DFT results

1. Au2HfSr (space group P4/mmm): DFT (LDA) formation energy per atom -0.54 eV atom⁻¹
2. SeO2 (space group Ama2): DFT-PBEsol D_calc 4.168 g/cm³, nearest-neighbor distance averaged over all atoms 1.695 Å, cell length a 5.097 Å, unit cell dimension b 7.359 Å, c lattice constant 4.714 Å, mean bond length between the Se site and its 3 nearest neighbours 1.754 Å [experimental value: SeO2 (downeyite, P42/mbc): density 4.161 g/cm³ (X-ray)]